## rutile titanium dioxide, substitutional Ru on the Ti site (RuTi), charge +3, spin 1/2, about Cs symmetry, nucleus: Ti with 6 O at 1.84 to 2.11 Å, 3.09 Å from the atom with the most spin, mean of 2 alike
PBEsol on HSE06 geometries results
remark: hardly checked against measurements for such a metal
isotropic hyperfine parameter a for ⁴⁷Ti: -10.2 MHz
dipolar hyperfine constant T for ⁴⁷Ti (A∥ = a_iso + 2T): -1.99 MHz